Simulation summary

Task: estimate the r2SCAN+rVV10 result for the etch step (*O)SiF3 + HF(g) + H2O(g) → *OH + H2O(g) + SiF4(g) (HF breaking the last Si-O back bond, with H2O as the proton's relay; once the site has reacted with 2 HF) on α-cristobalite SiO2(101) with 4.9 F per nm² (1.63 nm² cell) (remark: the saddle covers only a later part of the step).
Answer: Si-F distance at the transition state (a bond that the reaction forms) 1.70 Å, O-H distance at the transition state (a bond that the reaction forms, shorter of two) 0.98 Å, O-H distance at the transition state (a bond that the reaction forms, longer of two) 1.53 Å, scissile F–H bond length in the transition structure 2.59 angstrom, scissile O–H bond length in the transition structure 1.04 angstrom and scissile Si–O bond length in the transition structure 1.76 angstrom

Task: estimate the r2SCAN+rVV10 result for the etch step (*N)2SiF2 + CF4(g) → (*N)SiF3 + *N(CF3) (CF4 breaking the Si-N back bond; once the site has reacted with 1 HF) on amorphous Si3N4 with 4.3 F and 4.3 NH per nm² (at the Si that starts bonded to F at 1.58, F at 1.58, N at 1.72 and N at 1.74 Å, whose 1.72 Å bond breaks, 1.16 nm² cell) (remark: one patch of a glass that a learned potential made; one site of one small amorphous model; the surface is metastable, as it has a lower form).
Answer: Si-F distance at the transition state (a bond that the reaction forms) 1.77 Å, N-C distance at the transition state (a bond that the reaction forms) 2.29 Å, scissile F–C bond length in the transition structure 1.99 angstrom, scissile Si–N bond length in the transition structure 1.85 angstrom and lower bound on the magnitude of the TS imaginary frequency 293 cm^-1

Task: estimate the r2SCAN+rVV10 result for the reaction Si-H* + MoOF4 → Si-F* + MoHOF3 on 2×1-reconstructed Si(100) with both atoms of each dimer terminated by one H apiece (simulation cell cross-section 1.18 nm²).
Answer: Si–F separation at the saddle point for the bond that forms 1.93 angstrom, Mo–H separation at the saddle point for the bond that forms 1.94 angstrom, d_TS(Si–H) of the bond cleaved in the reaction 1.60 angstrom, d_TS(Mo–F) of the bond cleaved in the reaction 2.15 angstrom, lower bound on ν_imag of the transition state 68 cm^-1 and zero-point correction to the TS energy referenced to the separated reactants -0.01 eV